Calculated properties

With ωB97X-D3(BJ), we obtain for gaseous TiCl(NH2) (name: amidochlorotitanium) a r(Ti-Cl) of 2.261 Å, a r(Ti-N) of 1.919 Å and a Cl–Ti–N interatomic angle of 141 degrees.
Calculations on the reaction GeCl4(g) → GeCl3* + Cl* (dissociative adsorption) at the two atoms of one dimer (bare Ge and bare Ge) on otherwise H-covered Si(001)-2×1 (2.36 nm² cell) with transition-state theory on HSE06-D3(BJ)//r²SCAN+rVV10 (remark: r2SCAN+rVV10 missed its lab check on barriers) yield a log₁₀ of the rate of crossing the barrier from the gas, per free site, in s⁻¹, at p = 1 Torr and T = 400 °C of 3.8, a log₁₀ of the rate of crossing the barrier from the gas, per free site, in s⁻¹, at p = 1 Torr and T = 600 °C of 3.4, a log₁₀ of the rate of crossing the barrier from the gas, per free site, in s⁻¹, at p = 1 Torr and T = 800 °C of 3.1, a log₁₀ of the rate of crossing the barrier from the gas, per free site, in s⁻¹, at p = 1 Torr and T = 1000 °C of 3.0, a log₁₀ of the first-order rate constant for reaction from the adsorbed state, in s⁻¹, at 400 °C of 10.8 and a log₁₀ of the first-order rate constant for reaction from the adsorbed state, in s⁻¹, at 600 °C of 11.1.
With HSE06 on r²SCAN geometries, we obtain for an O atom (neighbours In at 2.16 Å (which has 4 O), Zn at 2.16 Å (5 O), In at 2.17 Å (5 O), In at 2.37 Å (6 O); 2.69 Å from the defect) at an O vacancy holding one H (charge +1; as H on metal; the missing O was bonded to 3 In and 1 Zn; nearest metals Zn at 1.9 Å, In at 2.0 Å, In at 2.4 Å, In at 2.4 Å and Ga at 3.5 Å) in amorphous InGaZnO4 (remark: such values missed their lab check; a learned potential made the glass; the sign means little, as η is near 1) a ¹⁷O quadrupolar coupling constant C_Q of 3.49 MHz and an electric field gradient asymmetry parameter of 0.89.
With DFT (r2SCAN), we obtain for an ordered alloy with C on 1 of 8 Ga sites in GaAs (F-43m) (neutral Ga7CAs8 cell of symmetry F-43m, in shear on (111) along [11-2], other stresses relaxed) a d(Ga–As) of the most stretched bond at shear strain γ = 0% of 2.492 Å, a d(Ga–As) of the most stretched bond at shear strain γ = 1.4% of 2.492 Å, a d(Ga–As) of the most stretched bond at shear strain γ = 3.5% of 2.493 Å, a d(Ga–As) of the most stretched bond at shear strain γ = 7% of 2.496 Å, a d(Ga–As) of the most stretched bond at shear strain γ = 10.5% of 2.501 Å and a d(Ga–As) of the most stretched bond at shear strain γ = 14% of 2.509 Å.
With ωB97M-V//ωB97X-D3(BJ), we obtain for the gas-phase dissociation W(NtBu)2(NMe2)⁺ → W(NtBu)2 + NMe2⁺ (remark: not checked against measurements; spin-contaminated; a ground state's spin is unsure; the ion is taken intact, though it has a lower isomer) a fragmentation energy at 0 K of 6.10 eV.
With HISS, we obtain for a near-interface V_O at the cation-terminated In0.5Ga0.5As(001)/Al2O3 interface (5.8 Å into the amorphous Al2O3 from interface 2, the lower cation-terminated (001) face of In0.5Ga0.5As against Al2O3, at a site bonded to 3 Al) (remark: one site in one model; shallow levels aren't counted; a nearby site is lower; a lower state of another sort isn't counted; a lower structure may be missing) a q(E_F = E_VBM), In0.5Ga0.5As of 2 e and a favored charge state under n-type-limit conditions, E_F = E_C of In0.5Ga0.5As of 0.00 e.
With B2GP-PLYP-D3(BJ)//ωB97X-D3(BJ), we obtain for the gas-phase dissociative ionization e⁻ + AlMe2(StBu) → AlMe(StBu)⁺ + CH3 + 2 e⁻ (remark: not checked against measurements) a thermochemical reaction threshold ΔE(0 K) of 9.41 eV.
Calculations on Be-doped InAs (F-43m, 6.6×10²⁰ cm⁻³, 3.7% of In sites substituted) (periodic array of neutral dopants, at the undoped r2SCAN+rVV10 lattice, no spin-orbit coupling) with DFT (r2SCAN) (remark: the same calculation in HSE06 missed its lab check) yield a calculated doping-induced band gap change between the host-like band edges of 0.048 eV.